Calculated properties

DD-PBE0 on HSE06 geometries gives a vacancy of C next to a vacancy of Si in 3C-SiC (F-43m) (3C polytype, charge +1, spin 3/2, about C3v symmetry, nucleus: Si with 4 C at 1.88 to 1.89 Å, 4.61 Å from the atom with the most spin, mean of 3 alike) (remark: a state with opposed spins is lower; not HSE06's ground state; the isotropic part lacks core polarization) an isotropic ²⁹Si hyperfine coupling a of -2.32 MHz and an axial ²⁹Si hyperfine coupling b (A∥ = a + 2b) of -0.45 MHz.
DD-PBE0 on HSE06 geometries gives the Fe interstitial in silicon (Si) (charge 0, spin 1, about Td symmetry, nucleus: Si with 4 Si at 2.35 to 2.36 Å, 4.72 Å from the atom with the most spin, mean of 4 alike) (remark: the isotropic part lacks core polarization) an isotropic ²⁹Si hyperfine coupling a of 0.94 MHz and an axial ²⁹Si hyperfine coupling b (A∥ = a + 2b) of -0.20 MHz.
DD-PBE0 on HSE06 geometries gives the vacancy-B pair (V_O–B_Si) in low quartz (silicon dioxide) (charge 0, spin 1/2, about C1 symmetry, nucleus: Si with 3 O at 1.62 to 1.63 Å, with the most spin) (remark: the isotropic part lacks core polarization) an isotropic ²⁹Si hyperfine coupling a of -1182 MHz and an axial ²⁹Si hyperfine coupling b (A∥ = a + 2b) of -59.5 MHz.
r2SCAN on HSE06 geometries predicts that a vacancy of N in beta-Si3N4 (P63/m) (charge 0, spin 1/2, on the N site with 3 Si at a mean 1.73 Å, about Cs symmetry, nucleus: Si with 3 N at 1.73 to 1.74 Å, with the most spin) (remark: the isotropic part lacks core polarization) has an isotropic ²⁹Si hyperfine coupling a of -824 MHz and an axial ²⁹Si hyperfine coupling b (A∥ = a + 2b) of -49.3 MHz.
HSE06 hybrid DFT predicts that interstitial Ge in zinc-blende SiGe (an ordered alloy, charge +1, spin 1/2, about Cs symmetry, nucleus: Si with 4 Ge at 2.40 to 2.51 Å and 1 Si at 2.44 Å, 2.44 Å from the atom with the most spin, mean of 2 alike) (remark: this charge is never the stable one; the isotropic part lacks core polarization) has an isotropic ²⁹Si hyperfine coupling a of -43.9 MHz and an axial ²⁹Si hyperfine coupling b (A∥ = a + 2b) of -2.12 MHz.